First-principles data

YCuAl [P-62m], (21-31) surface by DFT (r2SCAN) -> surface energy γ 1.48 J/m²
luzonite Ga3AlAs4 [P-43m], (310) surface by DFT (r2SCAN) -> surface energy γ 0.94 J/m²
Hf₃SiO₈(1 1 0) slab [P4̄3m] by DFT (r2SCAN) -> surface energy γ 2.05 J/m²
Bi₂TeS₂(0001) slab [R3m] by r2SCAN+D4 -> surface energy γ 0.16 J/m²
chalcopyrite AlGaAs₂(2 1 1) slab by r2SCAN+rVV10 -> surface energy γ 1.07 J/m²
CuZrSi₂(1 1 2) slab [P4/nmm] by DFT (r2SCAN) -> surface energy γ 1.81 J/m²
AlCoMn(0 0 1) slab [I4mm] by DFT (r2SCAN) -> surface energy γ 1.63 J/m²
In₅P₃S₃(1 0 1) slab [Cm] by r2SCAN+rVV10 -> surface energy γ 0.75 J/m²
Cd₈Ni₄Na(1 0 0) slab [I4/mmm], NSP calculation by DFT (r2SCAN) -> surface energy γ 0.90 J/m²
MoN(202̄1) slab [P6₃/mmc] by DFT (r2SCAN) -> surface energy γ 2.20 J/m²
Sn₂Mg₂Sb₃N(0 0 1) slab [C2] by DFT (r2SCAN) -> surface energy γ 0.52 J/m²
Y5Ge3 [P63/mcm], (11-22) surface by DFT (r2SCAN) -> surface energy γ 1.23 J/m²